Crystal & Space group & Case & Method & Remark & Result & experiment \\
\hline
LiCuAl$_2$Se$_2$S$_2$ & C2 & (1,1) superlattice & HSE06 hybrid DFT & - & average volume per atom 20.6 Å3/atom & - \\
tetragonal YNbO$_4$ & - & - & r2SCAN meta-GGA & - & unit-cell parameter a 5.199 Å; lattice parameter c 10.98 Å; crystallographic density D$_x$ 5.502 g/cc; average nearest-neighbor distance ⟨d$_{NN}$⟩ 1.952 Å; mean Nb–neighbor distance (4 nearest neighbors) 1.874 Å & a = 5.16, c = 10.91 Å (scheelite), density = 5.7 g/cm³ (fergusonite, tetragonal, natural mineral) \\
Co$_4$Ir$_2$WMo & Cm, monoclinic & superlattice with a 2 + 2 repeat & GGA-PBEsol & - & D(E) averaged from about 0.4 eV below to about 0.4 eV above E$_F$ 0.830 states/eV per atom; spin polarization near E$_F$ 0.94 %; largest local spin magnetic moment μ$_{spin}$ 0.544 μB & - \\
HfSnPb & C2/m & (2,2) superlattice & r2SCAN meta-GGA & - & mean Sn–neighbor distance (12 nearest neighbors) 3.246 Å; mean Pb–neighbor distance (12 nearest neighbors) 3.292 Å & - \\
TaNbCrMoC$_2$ & P3m1 & (1,1) superlattice & DFT-LDA & - & computed band gap 0.00 eV & - \\
SrAuPb2 & Cmcm & - & r2SCAN meta-GGA & - & average volume per atom 30.7 Å3/atom & - \\
TaMoIr$_4$Co$_2$ & Pm & (1,1) superlattice & r2SCAN meta-GGA & - & formation energy from the elements -0.34 eV per atom & - \\
NiPtZn$_6$ & P4/mmm & (1,1) superlattice & SCAN & - & D(E) averaged from about 0.4 eV below to about 0.4 eV above E$_F$ 0.251 states/eV per atom & - \\
Na$_2$SrCaSb$_2$ & P-4m2 & (4,4) superlattice & HSE06 hybrid DFT & doubtful & electron effective mass m* 0.57 m0 & - \\
LaGaTeSe & Pm & 2 + 2 superlattice & TPSS & - & formation energy from the elements -1.28 eV per atom & - \\
TaMoS$_3$Se & Pmc2$_1$ & - & PBEsol+DMFT & - & maximum long-time d-shell magnetic moment in the paramagnetic phase 0.127 μB; highest instantaneous on-site magnetic moment of the d electrons 1.754 μB; quasiparticle mass renormalisation 1.067 & - \\
Ca$_2$SiGeO$_6$ & R-3m & (2,2) superlattice & HSE06 hybrid DFT & - & directional harmonic mean hole mass ⟨1/m$_h$*⟩⁻¹ 0.896 m0 & - \\